Task: estimate the HISS result for the (110) facet of TaMnCo<sub>2</sub> in #225 (8.3 Å thick film) (remark: doubtful: the result may owe much to the strain of another method's geometry).
Answer: work function 4.94 eV

Q: What does PBEsol give for Fe5AgPt3Ni in Pmm2?
A: The density of states within about 0.4 eV of the Fermi level is 0.773 states/eV per atom, the spin polarisation near the Fermi level is -43.64 % and the largest spin moment on one atom is 2.860 μB.

Q: What does r²SCAN give for Zn-site Ta in chalcopyrite ZnSnAs<sub>2</sub> (10% Ta doping)?
A: The lattice constant a is 5.893 Å, the lattice constant c is 11.79 Å, the mean distance from the doped site to its 4 nearest neighbours is 2.492 Å and the change in volume per atom is 1.192 %.

Task: estimate the WC result for the (101) facet of CuHfP<sub>2</sub> in #129 (9.9 Å thick film).
Answer: surface energy 1.56 J/m²